Simulation summary

- amorphous InGaZnO4 of low density (5.24 g/cm³), O atom (bonded to 3 In and 1 Zn; 3.45 Å from the defect) at interstitial H (charge -1; as a hydroxyl; nearest metals Ga at 2.6 Å, In at 2.7 Å, In at 2.7 Å, In at 2.9 Å and Zn at 3.0 Å): HSE06 on r²SCAN geometries (remark: such values missed their lab check; a learned potential made the glass; metals trap two of the electrons, and in HSE06 such forms are almost never as stable as charge +1; includes a lasting rearrangement of the glass) quadrupole coupling C_Q of ¹⁷O -3.13 MHz
- α-quartz SiO2 (P3221), O vacancy paired with B replacing Si, total spin moment of 0 μB in the +1 charge state and 1 μB in the 0 charge state, with a metastable structure in the +1 charge state: DD-r²SCAN (remark: the carrier changes its orbital on the way; such barriers missed their lab check, and real ones can be far lower) Marcus capture barrier (electron capture at charge +1) 0.62 eV, classical capture barrier from the configuration-coordinate curves (hole capture at charge 0) 1.66 eV, Marcus capture barrier (hole capture at charge 0) 0.61 eV